gallium nitride, complex of a N monovacancy and Ge at the Ga position, charge +1, spin 1/2, about C3v symmetry, nucleus: Ga with 4 N at 1.94 to 1.97 Å, 3.23 Å from the atom with the most spin, mean of 3 alike; r2SCAN on HSE06 geometries (remark: the isotropic part lacks core polarization; in a test radical the isotropic part was over 25% off the all-electron value); isotropic ⁶⁹Ga hyperfine coupling a: 39.1 MHz; axial ⁶⁹Ga hyperfine coupling b (A∥ = a + 2b): 3.92 MHz